First-principles data

formula & space group & system & functional & remark & log10 of the bromine solubility (atoms per host atom) at 100 °C & log10 of the bromine solubility (atoms per host atom) at 400 °C & log10 of the bromine solubility (atoms per host atom) at 800 °C \\
\hline
hexagonal TaN & No. 189 & interstitial Br, Br takes a site of N and pushes that atom out, under 1 bar of Br2, if no compound forms & DFT (r2SCAN) & not checked against measurements; the small cell strains the interstitial, raising its energy & -128.6 & -73.7 & -48.1 \\